- SnGe3 (P63mc, #186): LAK (remark: doubtful: it includes the strain energy of another functional's geometry) energy of formation 0.1 eV per atom
- Pb2SnTiO6 (Amm2, #38): r2SCAN+rVV10 (remark: doubtful: it includes the strain energy of another functional's geometry) energy of formation -2.2 eV per atom
- Al3As2Sb (Cm, #8): PET-OMAD-S (machine-learned potential) energy of formation -0.3 eV per atom
- Mo2Ru2CN3 (P3m1, #156): PET-MAD-S 1.6 (machine-learned potential) energy of formation 0.1 eV per atom
- Mg4SSeTe2 (Pm, #6): PET-OMat-S+D3(BJ) (machine-learned potential) energy of formation -1.0 eV per atom
- PtMgO2 (R-3m, #166): PW91 energy of formation -1.5 eV per atom
- PtPd4CoSi3 (Pm, #6): RPBE energy of formation -0.5 eV per atom
- Pt3S2Se4 (P-3m1, #164): PET-OMAD-S (machine-learned potential) (remark: doubtful: it includes the strain energy of another functional's geometry) energy of formation -0.4 eV per atom
- Nb6WC2As5 (P3m1): PBEsol energy of formation -0.4 eV per atom
- CsLiTa2O6 (Amm2): PBE energy of formation -2.5 eV per atom
- HfO2 (P42/nmc): r2SCAN energy of formation -3.9 eV per atom [experimental value: HfO2 (phase not stated): formation enthalpy = -1094 kJ/mol]
- Al2GaPAs2 (Imm2): PBE+D3(BJ) energy of formation -0.4 eV per atom
- GeSi3O8 (C2, #5): RPBE (remark: doubtful: it includes the strain energy of another functional's geometry) energy of formation -2.4 eV per atom
- Re3Co5 (Pmm2): PBEsol energy of formation 0.1 eV per atom
- LaScAl2O6 (Fm-3m): PBE (remark: doubtful: it includes the strain energy of another functional's geometry) energy of formation -3.0 eV per atom
- NbO2 (I41/amd, #141): MACE-MPA-0 (machine-learned potential) energy of formation -2.6 eV per atom [experimental value: NbO2 (I41/a): formation enthalpy = -796.2 kJ/mol, or -2.751 eV/atom (298 K)]
- orthorhombic CrVO4 (Cmcm): SCAN (remark: not the ground state; doubtful: it includes the strain energy of another functional's geometry) energy of formation -2.6 eV per atom
- HfSiC2 (P63mc, #186): PBE energy of formation -0.1 eV per atom
- Hf3Ti3NiAl2 (Amm2, #38): PBEsol energy of formation -0.3 eV per atom
- NbMoS4 (Cm, #8): r2SCAN+rVV10 energy of formation -1.2 eV per atom
- La2YAl3O9 (P-3m1, #164): PBE energy of formation -3.3 eV per atom
- CsLaO2 (P63/mmc, #194): MACE-MPA-0 (machine-learned potential) energy of formation -2.7 eV per atom
- HgZnTe2 (P3m1, #156), ordered P3m1 structure with 33% unlike-atom pairs: PBE+D3 (remark: doubtful: it includes the strain energy of another functional's geometry) energy of formation -0.2 eV per atom
- InGaAlN3 (Cc, #9): LDA (remark: doubtful: it includes the strain energy of another functional's geometry) energy of formation -0.9 eV per atom
- MgTlH3 (Pm-3m): PBE energy of formation 0.1 eV per atom
- Y4GaSb (R-3m): LDA energy of formation -0.5 eV per atom
- HfNbO4 (P21/m, #11): RPBE (remark: doubtful: it includes the strain energy of another functional's geometry) energy of formation -2.7 eV per atom
- Ge3Sb4 (P31c): SevenNet-l3i5 (machine-learned potential) energy of formation 0.2 eV per atom
- HfZrTiN3 (C2/m): PBEsol energy of formation -1.9 eV per atom
- Mg4AsI5 (P-62m, #189): PBEsol energy of formation -1.0 eV per atom
- Cd3ZnO4 (Pm-3m, #221): PBE energy of formation -1.0 eV per atom
- MnNbBr6 (P-31m): MACE-MPA-0 (machine-learned potential) (remark: doubtful: it includes the strain energy of another functional's geometry) energy of formation -1.0 eV per atom